DFT results

Ba1 I1 In1 O6 (P312), T/K = 300
functional: r²SCAN
cubic force at classical thermal amplitudes (% of harmonic): 14
Γ_4ph as a percentage of Γ_total for heat-carrying phonons: 8
coherences' conductivity κ_C as a percentage of total lattice thermal conductivity: 3

O6 Pr1 Sb1 Sr2 (P21/c), T/K = 300
functional: r²SCAN
cubic force at classical thermal amplitudes (% of harmonic): 15
Γ_4ph as a percentage of Γ_total for heat-carrying phonons: 12
coherences' conductivity κ_C as a percentage of total lattice thermal conductivity: 17

YAl3N4 (Cm), at 600 K
functional: r²SCAN
cubic force at classical thermal amplitudes (% of harmonic): 19
Γ_4ph as a percentage of Γ_total for heat-carrying phonons: 5
coherences' conductivity κ_C as a percentage of total lattice thermal conductivity: 3

Co1 Cr1 S3 (P21/m), T/K = 600
functional: r²SCAN
cubic force at classical thermal amplitudes (% of harmonic): 22
Γ_4ph as a percentage of Γ_total for heat-carrying phonons: 6
coherences' conductivity κ_C as a percentage of total lattice thermal conductivity: 4

Ba2 O6 Pt1 Ti1 (Fm-3m), T/K = 600
functional: r²SCAN
cubic force at classical thermal amplitudes (% of harmonic): 22
Γ_4ph as a percentage of Γ_total for heat-carrying phonons: 9
coherences' conductivity κ_C as a percentage of total lattice thermal conductivity: 16

Li4Al3Ge3O12I (P-43n), at 300 K
functional: r²SCAN
cubic force at classical thermal amplitudes (% of harmonic): 16
Γ_4ph as a percentage of Γ_total for heat-carrying phonons: 6
coherences' conductivity κ_C as a percentage of total lattice thermal conductivity: 9

S3 Sn1 Ti1 (Pnma), T/K = 300
functional: r²SCAN+rVV10
cubic force at classical thermal amplitudes (% of harmonic): 19
Γ_4ph as a percentage of Γ_total for heat-carrying phonons: 16
coherences' conductivity κ_C as a percentage of total lattice thermal conductivity: 17

Ba1 Cu1 La1 O4 (I4mm), T/K = 300
functional: r²SCAN
cubic force at classical thermal amplitudes (% of harmonic): 15
Γ_4ph as a percentage of Γ_total for heat-carrying phonons: 18
coherences' conductivity κ_C as a percentage of total lattice thermal conductivity: 9

Cs1 Na1 O3 Ti1 (Cmcm), T/K = 600
functional: r²SCAN
cubic force at classical thermal amplitudes (% of harmonic): 24
Γ_4ph as a percentage of Γ_total for heat-carrying phonons: 18
coherences' conductivity κ_C as a percentage of total lattice thermal conductivity: 17

O6 P2 Pt1 (Pmna), T/K = 300
functional: r²SCAN
cubic force at classical thermal amplitudes (% of harmonic): 13
Γ_4ph as a percentage of Γ_total for heat-carrying phonons: 12
coherences' conductivity κ_C as a percentage of total lattice thermal conductivity: 1

Bi1 F1 O1 (Pnma), T/K = 300
functional: r²SCAN+rVV10
cubic force at classical thermal amplitudes (% of harmonic): 16
Γ_4ph as a percentage of Γ_total for heat-carrying phonons: 23
coherences' conductivity κ_C as a percentage of total lattice thermal conductivity: 18

As2 O8 Pd3 (P-1), T/K = 600
functional: r²SCAN
cubic force at classical thermal amplitudes (% of harmonic): 24
Γ_4ph as a percentage of Γ_total for heat-carrying phonons: 25
coherences' conductivity κ_C as a percentage of total lattice thermal conductivity: 9